Cs₂HfCl₄Br₂(100) slab (C2/m), 6.4 Å film by HISS+SOC (remark: doubtful: it includes the strain energy of another functional's geometry) => surface energy 0.09 J/m²
Pb3TeO4I2 (Amm2), (010) surface, 11.4 Å film by HSE06 => surface energy 0.34 J/m²